Computed values

HSE06 run on Ta2O5 in C2/m, +4.5% [001]/[010] shear strain finished: onset of strong absorption (10 per μm) = 5.205 eV, reflectance at 589 nm = 8.624 %, refractive index at 589 nm = 1.831, extinction coefficient at 589 nm = 0.000, refractive index at 193 nm = 2.081, extinction coefficient at 193 nm = 0.583 [experiment: unstrained Ta2O5 (phase not stated): refractive index = 2.28 (at 400 nm)]
PBEsol+SOC run on NpB2Si in R-3m finished: calculated band gap = 0.00 eV
r2SCAN+D3(BJ) run on C18H10Cl2O2S2 in P-1 finished: longest distance from C to its first shell of neighbours = 1.491 Å
r2SCAN+D4 run on In3GaP2As2 in Amm2 finished: calculated band gap = 0.44 eV
LDA run on Ta2NbIr3In3 in Amm2 (remark: doubtful: it includes the strain energy of another functional's geometry) finished: formation energy = -0.26 eV/atom
r²SCAN run on Rb2AgLuF6 in Fm-3m finished: calculated band gap = 3.18 eV
PBEsol run on RuTi2O6 in P312, +0.75% biaxial strain in the (0001) plane finished: volume = 10.3 Å³/atom
PET-OMat-S (machine-learned potential) run on AgNaIn2Se4 in I-42m finished: bulk modulus = 36 GPa